[harmonic transition-state theory on RPBE//rev-vdW-DF2] the reaction Ti(CH3CH(CH2)CH3)I3* → TiI3* + CH3CH(CH2)CH3* on Al-terminated Al3Ti(110) (remark: the program warned about an electronic state): decadic logarithm of the forward rate coefficient in s⁻¹ at 200 °C = 9.5, decadic logarithm of the forward rate coefficient in s⁻¹ at 300 °C = 10.1, decadic logarithm of the forward rate coefficient in s⁻¹ at 400 °C = 10.5, log10(k_rev/s⁻¹) at 300 °C, per site at unit coverages = 5.2
[r2SCAN+rVV10] Cl-terminated α-cristobalite SiO₂(101) (4.9 Cl/nm²), aniline adsorbed, supercell area of 1.63 nm² (remark: not checked against measurements): molecular adsorption energy (negative if bound) = -0.42 eV
[r²SCAN] scandium-doped GaN, hexagonal BN-like polymorph with planarity enforced, 37.5% cation-site doping, σ = 0, single SQS configuration, Ga₃₀Sc₁₈N₄₈: cell length a = 3.473 angstrom, c-axis length = 4.551 angstrom
[r²SCAN] indium zinc oxide (amorphous, 1 In per 3 Zn), O atom (bonded to 1 In and 4 Zn; 2.91 Å from the defect) at an O vacancy holding two H (charge +2; as one H on metal and a hydroxyl; the missing O was bonded to 1 In and 3 Zn; nearest metals Zn at 2.0 Å, Zn at 2.3 Å, Zn at 2.4 Å, In at 2.4 Å and Zn at 3.2 Å) (remark: not checked against measurements; a learned potential made the glass; without the cell's charged background, about 0.2 eV higher per unit of positive charge; with the core hole its sign may differ): ΔEB(O 1s, initial state) with respect to the pristine-film O average = 0.64 eV, initial-state contribution to the O 1s binding energy shift, referenced to the same atom with no defect present = 0.31 eV